reaction dmbd* + O* → CH3C(CH)C(CH2)CH3* + OH* on Ru(10-15), dmbd: 2,3-dimethylbutadiene by optB88-vdW//rev-vdW-DF2 (remark: the same calculation in rev-vdW-DF2 missed its lab check) => transition-state energy relative to the separately adsorbed reactants 1.95 eV
the reaction CCHCHC(O)CHC* + O* → CCHC(O)CHCC* + OH* on Mo(110) by rev-vdW-DF2 (remark: this method missed its lab check) => transition-state energy relative to the separately adsorbed reactants 1.97 eV